When t-phase ZrO2 (space group P42/nmc) with 6.25 cation% Gd and 6.25 cation% Ta (relaxed lattice parameters and positions (zero stress), one Zr28Gd2Ta2O64 SQS, no configurational averaging) is calculated with PBEsol (remark: the same calculation in r2SCAN+rVV10 missed its lab check), the tr(ε^S)/3 (static, relative) is 50.6, the minimum principal static dielectric constant (clamped, constant strain) is 22.6, the second-largest principal static permittivity at constant strain is 56.5 and the ε_max^S (static, largest principal value) is 72.8.